First-principles data

1. GeO2 [Fm-3m]: r2SCAN+D3(BJ) (remark: doubtful: it includes the strain energy of another functional's geometry) total-energy difference E − E_Fd3̄m 454.6 meV per atom